Computed values

When the alpha-Ti(0001) surface (thickness t = 9.3 Å) is calculated with DFT (r2SCAN), the work function Φ is 4.58 eV. In the lab, it shows a work function of 4.45 eV (hcp, (0001) face). When substitutional aluminum on the silicon site (site 1 of 3) in ordered Sn0.125Si0.375Ge0.5 in #8 (1 out of 12) is calculated with DFT (LDA), the density of states N(E) averaged over approximately E_F ± 0.4 eV is 0.115 states/eV per atom. We ran PET-OMat-S (machine-learned potential) on neutral sulfur on the tantalum site in Mo1 S3 Se1 Ta1 in #156 (24-atom simulation cell, with respect to the elemental phases) (remark: doubtful: it includes the strain energy of another functional's geometry) and found that its formation energy is 4.82 eV. We ran DFT-PBEsol on Ga3Al2P3As2 in Cm and found that its ΔE_f is -0.42 eV atom⁻¹. We ran DFT-PBE on Ba2 O6 Pb1 Ti1 in #99 (remark: doubtful) and found that its static dielectric constant ε_0 is 40.7. We ran DFT (LDA) on a two-dimensional structure of Bi1 Sb3 Se2 Te4 in #8 (number of layers: 2) and found that its theoretical direct gap E_g,dir is 0.428 eV. When the Cu1 H2(100) surface in #136 (thickness t = 10.4 Å) is calculated with DFT (LDA), the E_surf is 0.25 J/m^2. When the C1 Hf1 Mo1 N1(11-20) surface in #156 (thickness t = 5.9 Å) is calculated with DFT (r2SCAN), the work function Φ is 3.97 eV. We ran DFT (r2SCAN) on the hexagonal-diamond Ge(11-20) surface in #194 (8.0 Å layer with hydrogen surface passivation) (remark: doubtful: it includes the strain energy of another functional's geometry) and found that its surface formation energy with respect to the bulk and H2 molecules is 0.366 J/m^2. We ran DFT-PBE on a two-dimensional structure of Hf1 Se2 Te2 Zr1 in #6 (number of layers: 2) (remark: doubtful: the k-mesh, or the interpolation on it, may be too coarse) and found that its density of states N(E) averaged over approximately E_F ± 0.2 eV is 0.201 states/eV per atom. We ran DFT (r2SCAN) on the cubic BP(110) surface (thickness t = 11.2 Å) and found that its IP is 5.74 eV. When Al2 As2 Ga1 P1 in #119 is calculated with MACE-MPA-0 (machine-learned potential), the average volume per atom is 22.5 Å^3/atom. We ran HSE06@PBE on Pt1 S3 Se1 Sn1 in #6 and found that its theoretical direct gap E_g,dir is 1.407 eV. We ran DFT-PBE on Co1 Rh1 in #187 and found that its avg. Fermi velocity v_F is 3.743 10⁵ m/s, its spin polarization near E_F is -29.94 % and its largest single-site spin moment (m_max) is 2.042 Bohr magnetons. We ran DFT-PBE on the L10 TiGa(110) surface (thickness t = 9.8 Å) and found that its work function Φ is 4.01 eV. When a (001)-cut slab of Mo1 Ti1 (roughly 10 Å in thickness, corresponding to a {211} face of the cubic parent) is calculated with PW91, the work function Φ is 3.47 eV.